Calculated properties

compound; space group; case; theory; result
TiMo2Ga9; Fmmm; on the lattice of TiMo2Al9; BLYP; near-Fermi-level density of states (DOS, window half-width ≈ 0.4 eV) 0.424 states/eV per atom
Co2TiSc; I4/mmm, #139; -; rev-vdW-DF2; "near-Fermi-level density of states (DOS, window half-width ≈ 0.4 eV) 0.804 states/eV per atom; spin polarization ratio near the Fermi energy 14.43 %; highest spin moment of any atom 0.708 Bohr magnetons"